First-principles data

formula  symmetry  theory  frequency of the highest polar LO mode [cm^-1]
Ba2Ca2Bi2S  I4/mmm  r2SCAN and r2SCAN+rVV10  389
orthorhombic MgSn₂O₃  Pnma, #62  r²SCAN  585
triclinic Ho₂(C₂O₄)(HPO₃)₂·4H₂O  P1̄, #2  r²SCAN  3699
Li2B4O7  I41cd  r²SCAN  1492
monoclinic Y₂Mo₄O₁₅  P2₁/c, #14  r²SCAN  999
orthorhombic Zn₂BeO₃  Imm2, #44  r²SCAN  883
hexagonal InTe (indium monotelluride)  P6̄m2, #187  r2SCAN and r2SCAN+rVV10  167
FeCr2TiO6  P1  r2SCAN+U and HSE06  754